Calculated properties

[r2SCAN+rVV10] germanium (100) surface in the 2×1 reconstruction with one bromine atom at each end of every dimer, etch step (*Ge)2(*GeBr)GeBr + H2O(g) + H2O(g) → (*Ge)2(*GeBr)Ge(OH) + HBr(g) + H2O(g) (H2O replacing Br, with a second H2O as the proton's relay), 1.28 nm² cell: change in perpendicular dipole moment per cell from the starting surface to the end of the step (positive towards the vacuum, any evolved gas removed) = 0.06 e Å
[r2SCAN+rVV10] otherwise H-passivated Si(001)-(2 × 1) surface, reaction Si(SiH3)4(g) → Si(SiH3)3* + SiH3* (dissociative adsorption) at the two atoms of one dimer (bare Si and bare Si), 2.36 nm² cell: outward dipole change Δμ per cell (TS − initial surface) = 0.20 e Å, product-state change in the outward cell dipole, referenced to the surface before the step = 0.05 e Å
[r2SCAN+rVV10] hydroxylated α-Al₂O₃(0001) surface bearing 15.3 bridging OH per nm², reaction O-TiCl3* + H2O → O-TiCl2(OH)* + HCl (co-reactant's ligand exchange; following O-H* + TiCl4 → O-TiCl3* + HCl; the grafted Ti is bonded to one O and two OH of the surface), 1.37 nm² cell: net change over the step in the simulation cell's out-of-plane dipole (positive outwards, initial surface to final surface, any gas-phase product removed) = 0.29 e Å